First-principles data

## orthorhombic PtSi (space group Pnma), (011) surface
the study of adsorption in HSE06 (starting from r²SCAN's structures) results
HSE06 ΔE_ads(H): -0.87 eV
adsorption energy E_ads of CO calculated with the HSE06 hybrid functional: -0.54 eV
ΔE_ads(H) − ΔE_ads(CO) (HSE06): -0.33 eV

## InSiS3 (space group P-31m)
optB86b-vdW results
density: 3.63 g/cm^3
decomposition energy (negative if stable): 2 meV atom⁻¹

## Rb3TlCu2Nb2O2Te6 (space group P21)
HSEsol results
calculated band gap Eg: 1.9 eV

## NbFeSb (space group P-62m)
r2SCAN results
maximum on-site magnetic moment: 2.56 μ_B
magnetization: 0.00 T
magnitude of the spin polarisation P at the Fermi energy: 0.00 %
min(E_non-FM) − EFM: -11 meV per magnetic atom

## Cs2RbAl2AsSe3 (space group Pmn21)
r²SCAN+rVV10 results
mean atomic volume: 34 Å^3/atom

## Au2HfAl (space group Fm-3m)
PBEsol results
bulk modulus B: 160 GPa

## Y7MnSc4N12 (space group Cm)
r²SCANh results
formation energy: -1.8 eV/atom

## Ti3C2Bi2 (space group P-3m1), no spin
r²SCAN+rVV10 results
density: 8.10 g/cm^3
cohesive energy: 5.73 eV/atom
density of states at the Fermi level: 0.351 per eV per atom

## Nb4CN4 (space group I4/m)
r2SCAN results
density: 7.00 g/cm^3
decomposition energy (negative if stable): 169 meV atom⁻¹
cohesive energy: 6.85 eV/atom
density of states at the Fermi level: 0.13 per eV per atom

## GaAl2N3 (space group I-4m2), (101) slab
r2SCAN results
remark: may be polar
specific surface energy: 3.0 J/m^2

## NiPt3 (space group R-3m)
r2SCAN results
density: 18.56 g/cm^3
decomposition energy (negative if stable): 27 meV atom⁻¹
cohesive energy: 5.50 eV/atom
density of states at the Fermi level: 0.91 per eV per atom

## TaMnGa4Al2 (space group P4/mmm)
r2SCAN results
bulk modulus B: 109 GPa